{"compound": "B3 AlAs", "method": "LDA", "shear modulus (Hill average) [GPa]": 40.87, "Young's modulus (Hill average) [GPa]": 103.5, "elastic constant C11 [GPa]": 110.5, "elastic constant C12 [GPa]": 55.46, "elastic constant C44 [GPa]": 53.30, "Poisson's ratio (Hill average)": 0.266, "measured": "shear modulus = 44 GPa, Young's modulus = 116 GPa, C11 = 119.3 GPa (zinc blende, 300 K), C12 = 57.2 GPa (zinc blende, 300 K), C44 = 59 GPa, Poisson's ratio = 0.27"}
{"compound": "rhombohedral Mo2TeSSe2", "space_group": "R3m, no. 160", "system": "1 + 1 superlattice", "method": "PET-MAD-S 1.6+D3(BJ) (machine-learned potential)", "shear modulus (Hill average) [GPa]": 27.45, "Young's modulus (Hill average) [GPa]": 67.32, "elastic constant C11 [GPa]": 159.4, "elastic constant C12 [GPa]": 25.87, "elastic constant C13 [GPa]": 8.77, "elastic constant C33 [GPa]": 41.47}